Formula; Space group; Functional; Elastic shear modulus [GPa]; Elastic modulus [GPa]
GaZr6N3 (gallium zirconium nitride); P21/m; LDA; 80; 207
La2MgNiO6 (lanthanum magnesium nickel oxide); R-3; r²SCAN+rVV10; 76; 199
In2MoO6 (indium molybdenum oxide); P321; r²SCAN+U+rVV10; 61; 162
Na2AgAlP2 (sodium silver aluminum phosphide); Cmce; r²SCAN+rVV10; 29; 72
Ca3SnSe4 (calcium tin selenide); Pm-3m; r²SCAN+rVV10; 34; 84
Pd3Se2 (palladium selenide); Cmcm; r2SCAN; 30; 85
Sm2SeS2; Immm; r²SCAN+rVV10; 24; 62
BiGeTe3; R-3; r²SCAN+D4; 13; 32
Zr-Ni-Au compound ZrNiAu; Pnma; r2SCAN; 50; 136
NaSr15Co8Nb8O48; F-43m; r²SCAN+U; 110; 275
CuGa5Se8; C2; r²SCAN+rVV10; 29; 73
Bi7RhSb24Se48; Cm; r²SCAN+rVV10; 9; 26